| Compound | Symmetry | Case | Method | Remark | Result |
|---|---|---|---|---|---|
| ZnCPN | Fdd2 | - | DFT-r2SCAN | - | harmonic average of the effective mass of holes over crystal directions 1.500 mₑ |
| K2Cu3Se4O12 | P-1 | neutral O vacancy (site 3 of 6), 42-atom cell, from the pure elements | r2SCAN+D4 | doubtful: it includes the strain energy of another functional's geometry | defect formation energy 2.19 eV |